Simulation summary

crystal  space group  theory  result
SnNbCo₂  Fm3̄m  DFT (r2SCAN)  Co-projected ⟨ω_ph⟩ 182 cm-1; Nb-projected ⟨ω_ph⟩ 172 cm-1; Sn-projected ⟨ω_ph⟩ 154 cm-1
ZrV2Se4  Cm  DFT (r2SCAN)  Zr-projected ⟨ω_ph⟩ 163 cm-1; V-projected ⟨ω_ph⟩ 189 cm-1; Se-projected ⟨ω_ph⟩ 158 cm-1
M'-type TaYbO₄  -  DFT (r2SCAN)  Yb-projected ⟨ω_ph⟩ 133 cm-1; Ta-projected ⟨ω_ph⟩ 185 cm-1; O-projected ⟨ω_ph⟩ 460 cm-1
VNaO₂  C2/m  r2SCAN+U  Na-projected ⟨ω_ph⟩ 238 cm-1; V-projected ⟨ω_ph⟩ 284 cm-1; O-projected ⟨ω_ph⟩ 429 cm-1
SnRhTi  Cm  DFT (r2SCAN)  Ti-projected ⟨ω_ph⟩ 220 cm-1; Rh-projected ⟨ω_ph⟩ 160 cm-1; Sn-projected ⟨ω_ph⟩ 147 cm-1
TiAl3-type InPd₃  -  DFT (r2SCAN)  Pd-projected ⟨ω_ph⟩ 130 cm-1; In-projected ⟨ω_ph⟩ 126 cm-1
Sr₆Ge₅N₂  Pmmn  DFT (r2SCAN)  Sr-projected ⟨ω_ph⟩ 118 cm-1; Ge-projected ⟨ω_ph⟩ 148 cm-1; N-projected ⟨ω_ph⟩ 372 cm-1
CrPdO₂  R3̄m  r2SCAN+U  Pd-projected ⟨ω_ph⟩ 156 cm-1; Cr-projected ⟨ω_ph⟩ 325 cm-1; O-projected ⟨ω_ph⟩ 527 cm-1